DFT results

PET-OMat-S (machine-learned potential) run on In4ZnSb4S [No. 160] finished: lowest ω_opt(Γ) (< 0 if imaginary) = -35.28 cm⁻¹
DFT (r2SCAN) run on Ti4Ga3Hg [I4/mmm] finished: lowest ω_opt(Γ) (< 0 if imaginary) = 87.50 cm⁻¹
DFT (r2SCAN) run on La2Cu [P-3m1] finished: lowest ω_opt(Γ) (< 0 if imaginary) = 43.23 cm⁻¹
BEEF-vdW run on Ga4In2PSb5 [P3m1], +2.4% biaxial strain in the (11-20) plane finished: lowest ω_opt(Γ) (< 0 if imaginary) = 26.05 cm⁻¹
DFT (LDA) run on CoPtGe [F-43m] finished: lowest ω_opt(Γ) (< 0 if imaginary) = 200.3 cm⁻¹
hybrid DFT (HSE06) run on MoHgInF6 [P312], on the lattice of MoZnInF6 finished: lowest ω_opt(Γ) (< 0 if imaginary) = -29.50 cm⁻¹
DFT (r2SCAN) run on BaSb2Al2O7 [No. 155] finished: lowest ω_opt(Γ) (< 0 if imaginary) = 49.58 cm⁻¹, average ε_∞ = 3.256, directionally averaged long-wavelength refractive index = 1.805, birefringence (n_e − n_o) = -0.110
DFT (r2SCAN) run on Sn3Si6C [Imm2], +3% biaxial strain in the (001) plane finished: lowest ω_opt(Γ) (< 0 if imaginary) = -176.0 cm⁻¹
DFT (LDA) run on cubic NO2 [No. 204] finished: lowest ω_opt(Γ) (< 0 if imaginary) = 56.00 cm⁻¹
SevenNet-0 (machine-learned potential) run on GeSi6C [No. 160], 10 GPa finished: lowest ω_opt(Γ) (< 0 if imaginary) = 77.49 cm⁻¹
SevenNet-l3i5+D3(BJ) (machine-learned potential) run on CdSbO2F [P21/m], +0.5% biaxial strain in the (100) plane finished: lowest ω_opt(Γ) (< 0 if imaginary) = -54.54 cm⁻¹
DFT (r2SCAN) run on BiCdMgK3O6 [No. 5] finished: lowest ω_opt(Γ) (< 0 if imaginary) = 96.01 cm⁻¹
hybrid DFT (HSE06) run on WO3 [No. 14], shear strain of +3.6% between the [001] and [010] directions finished: lowest ω_opt(Γ) (< 0 if imaginary) = 35.78 cm⁻¹
Stillinger-Weber (force field) run on CdHgZn2Se4 [P-42m], +3% shear strain between [110] and [001] finished: lowest ω_opt(Γ) (< 0 if imaginary) = 81.77 cm⁻¹
DFT-PBEsol run on Pb5Mg2S5Se2 [R3m] finished: lowest ω_opt(Γ) (< 0 if imaginary) = 28.32 cm⁻¹, κ_l,avg (300 K) = 1.110 W/m-K, κ_L (⊥ c, 300 K) = 1.169 W/m-K, lattice thermal conductivity parallel to c (300 K) = 0.991 W/m-K, mean phonon thermal conductivity κ_ph at 300 K, excluding phonon-isotope scattering = 1.111 W/m-K
Stillinger-Weber (force field) run on Hg4SSe2Te [No. 160] finished: lowest ω_opt(Γ) (< 0 if imaginary) = 30.19 cm⁻¹
MACE-MPA-0 (machine-learned potential) run on WC-type NbN, shear strain of +1.2% between the [11-20] and [0001] directions finished: lowest ω_opt(Γ) (< 0 if imaginary) = 521.6 cm⁻¹
BEEF-vdW run on AgPdO2 [No. 47], -1% (001) biaxial strain finished: lowest ω_opt(Γ) (< 0 if imaginary) = 102.8 cm⁻¹
hybrid DFT (HSE06) run on TiWSi [P4/nmm], on the lattice of TiVSi finished: lowest ω_opt(Γ) (< 0 if imaginary) = 154.9 cm⁻¹
DFT-PBEsol run on ZrGe [No. 63], +1.5% (001) biaxial strain finished: lowest ω_opt(Γ) (< 0 if imaginary) = 95.22 cm⁻¹
DFT-PBEsol run on InLaSe2 [No. 160] finished: lowest ω_opt(Γ) (< 0 if imaginary) = 46.15 cm⁻¹
DFT (r2SCAN) run on In6TiHfSc4 [No. 139] finished: lowest ω_opt(Γ) (< 0 if imaginary) = 67.24 cm⁻¹
DFT (r2SCAN) run on CdGePAs [No. 24] finished: lowest ω_opt(Γ) (< 0 if imaginary) = 54.30 cm⁻¹
MACE-MPA-0 (machine-learned potential) run on Ga2AgTi [No. 123] finished: lowest ω_opt(Γ) (< 0 if imaginary) = 91.00 cm⁻¹